Simulation summary

According to PBEsol on HSE06 geometries, the lithium–titanium complex (LiAl–TiAl) in w-aluminium nitride (charge +1, spin 1, about C1 symmetry, nucleus: Al with 4 N at 1.87 to 1.89 Å, 1.89 Å from the atom with the most spin) (remark: the ground state is unsure; the isotropic part lacks core polarization) has a ²⁷Al isotropic hyperfine coupling constant of -11.2 MHz and a ²⁷Al anisotropic hyperfine constant b (A∥ = a + 2b) of 0.62 MHz.
At the DD-PBE0 on HSE06 geometries level, the nitrogen–zinc complex (NO–ZnAl) in alpha-aluminum(III) oxide [R-3c] (charge -1, spin 1/2, about C1 symmetry, nucleus: Al with 5 O at 1.87 to 1.98 Å and 1 N at 1.88 Å, 1.88 Å from the atom with the most spin) (remark: the isotropic part lacks core polarization) shows a ²⁷Al isotropic hyperfine coupling constant of -28.1 MHz and a ²⁷Al anisotropic hyperfine constant b (A∥ = a + 2b) of 1.34 MHz.